DFT results

Compound, System, Theory, Remark, Result
lone vanadium adatom on suspended monolayer 1H-MoS2 with one oxygen dopant replacing an S atom of the upper face, "where it lands from above, in a periodic sheet of 81 atoms", r2SCAN+rVV10, -, "absolute HOMO level on the vacuum scale, atom side -4.68 eV; bottom empty electronic level, measured from the vacuum level on the side where the atom sits -4.27 eV"
Al single atom + 2 V_Se2 (adjacent columns) in free-standing 1H-WSe2 monolayer, "where it lands, in a periodic sheet of 77 atoms", r2SCAN+rVV10, -, "absolute HOMO level on the vacuum scale, atom side -5.12 eV; bottom empty electronic level, measured from the vacuum level on the side where the atom sits -4.60 eV"
one Co atom on free-standing monolayer h-BN with a Stone-Wales defect, "where it lands from above, in a periodic sheet of 72 atoms", r2SCAN+rVV10, the atom heals the defect, "absolute HOMO level on the vacuum scale, atom side -4.25 eV; bottom empty electronic level, measured from the vacuum level on the side where the atom sits -2.27 eV"
"one ruthenium atom on an unsupported, defect-free monolayer of 1T-PtSe2", "where it lands, in a periodic sheet of 48 atoms", r2SCAN+rVV10, -, "absolute HOMO level on the vacuum scale, atom side -5.07 eV; bottom empty electronic level, measured from the vacuum level on the side where the atom sits -4.55 eV"
one strontium atom on an unsupported 1H-WS2 monolayer with a pair of sulfur vacancies stacked directly above one another in the two faces, "where it lands, in a periodic sheet of 79 atoms", r2SCAN+rVV10, -, "absolute HOMO level on the vacuum scale, atom side -4.21 eV; bottom empty electronic level, measured from the vacuum level on the side where the atom sits -3.37 eV"
"Li adatom on a free-standing 1T-ZrS2 monolayer with a nearest-neighbour S divacancy across the layer, one vacancy in the top and one in the bottom face", "where it lands, in a periodic sheet of 46 atoms", r2SCAN+rVV10, the spin state depends on the k-mesh, "absolute HOMO level on the vacuum scale, atom side -4.76 eV; bottom empty electronic level, measured from the vacuum level on the side where the atom sits -4.63 eV"
one Zr atom on free-standing monolayer h-BN with a four-atom hole (one N and its three neighbours) whose 6 rim atoms are replaced by O, "where it lands, in a periodic sheet of 68 atoms", HSE06+rVV10 on r2SCAN+rVV10 geometries, -, "absolute HOMO level on the vacuum scale, atom side -2.00 eV; bottom empty electronic level, measured from the vacuum level on the side where the atom sits -1.55 eV"
free-standing monolayer 1H-MoS2 with two neighbouring empty S columns, in a periodic sheet of 77 atoms, HSE06+rVV10 on r2SCAN+rVV10 geometries, -, highest occupied eigenvalue aligned to the vacuum level -6.29 eV; LUMO energy relative to the vacuum level -5.13 eV